Q: What does PBEsol on r²SCAN geometries give for interstitial Ag in amorphous Hf41Si11N48 (initially placed in the largest voids and relaxed, averaged over sites) (remark: the same calculation in r2SCAN missed its lab check; a learned potential made the glass; single hops understate the barrier to diffusion)?
A: The lowest single-hop migration barrier is 1.18 eV and the solution energy at the transition state of the lowest-barrier hop (bulk Ag reference) is 1.98 eV.

Q: What does PBEsol on r²SCAN geometries give for interstitial Ti in amorphous Ta36Si14N50 (initially placed in the largest voids and relaxed, averaged over sites) (remark: the same calculation in r2SCAN missed its lab check; a learned potential made the glass; the glass settled further at some sites; single hops understate the barrier to diffusion)?
A: The lowest single-hop migration barrier is 1.73 eV and the solution energy at the transition state of the lowest-barrier hop (bulk Ti reference) is -0.19 eV.

Q: What does RPBE on r²SCAN geometries give for interstitial Rh in amorphous Ti35Al15N50 (initially placed in the largest voids and relaxed, averaged over sites) (remark: the same calculation in r2SCAN missed its lab check; a learned potential made the glass; single hops understate the barrier to diffusion)?
A: The lowest single-hop migration barrier is 1.01 eV and the solution energy at the transition state of the lowest-barrier hop (bulk Rh reference) is 1.88 eV.

Q: What does PBEsol on r²SCAN geometries give for interstitial Mo in amorphous Ta4N (initially placed in the largest voids and relaxed, averaged over sites) (remark: the same calculation in r2SCAN missed its lab check; a learned potential made the glass; other atoms move most in some hops; single hops understate the barrier to diffusion)?
A: The lowest single-hop migration barrier is 1.96 eV and the solution energy at the transition state of the lowest-barrier hop (bulk Mo reference) is 2.31 eV.

Task: estimate the DFT (r2SCAN) result for an extra Na atom in amorphous Cu50Ta50 (relaxed from the largest voids, mean over sites) (remark: this method missed its lab check; a learned potential made the glass; some hops end in hardly any well; single hops understate the barrier to diffusion).
Answer: lowest single-hop migration barrier 1.18 eV

Q: What does RPBE on r²SCAN geometries give for interstitial Re in amorphous TiN (initially placed in the largest voids and relaxed, averaged over sites) (remark: the same calculation in r2SCAN missed its lab check; a learned potential made the glass; the glass settled further at some sites; some hops don't start from their lowest state; single hops understate the barrier to diffusion)?
A: The lowest single-hop migration barrier is 2.22 eV and the solution energy at the transition state of the lowest-barrier hop (bulk Re reference) is 3.80 eV.

Q: What does RPBE on r²SCAN geometries give for interstitial Ti in amorphous WN (initially placed in the largest voids and relaxed, averaged over sites) (remark: the same calculation in r2SCAN missed its lab check; a learned potential made the glass; single hops understate the barrier to diffusion)?
A: The lowest single-hop migration barrier is 1.35 eV and the solution energy at the transition state of the lowest-barrier hop (bulk Ti reference) is -0.58 eV.

Q: What does PBEsol on r²SCAN geometries give for an extra Ag atom in amorphous Ti35Al15N50 (relaxed from the largest voids, mean over sites) (remark: the same calculation in r2SCAN missed its lab check; a learned potential made the glass; single hops understate the barrier to diffusion)?
A: The lowest single-hop migration barrier is 1.60 eV and the solution energy at the transition state of the lowest-barrier hop (bulk Ag reference) is 3.09 eV.